Q: What does r²SCAN+D3(BJ) give for α-diarsenic tritelluride (C2/m, No. 12) (-4.5% [001] uniaxial strain, lateral dimensions fixed)?
A: The lowest zone-center optical phonon frequency (negative if imaginary) is 45.15 cm⁻¹.

Q: What does HISS give for Ti2CAs (P63/mmc)?
A: The D(E) averaged from about 0.2 eV below to about 0.2 eV above E$_F$ is 0.495 states/eV per atom.

Q: What does DFT (PBEsol) give for orthorhombic ordered In$_{0.25}$Ga$_{0.75}$Sb$_{0.25}$As$_{0.75}$ (Amm2, No. 38)?
A: The lowest zone-center optical phonon frequency (negative if imaginary) is 44.38 cm⁻¹.

Task: estimate the r²SCAN0 result for Hg₃SSeTe (Imm2).
Answer: computed bandgap energy 0.52 eV